First-principles data

Formula; Case; Theory; Result
1T-tin disulfide; [1-100]–[0001] shear strain: +1.8%; PET-OMat-S+D3(BJ) (machine-learned potential); "strain-induced change in total energy 0.185 meV/atom; tangential stress 0.110 GPa"
SbScTe3; nanosheet; PBE; calculated band-gap energy 0.49 eV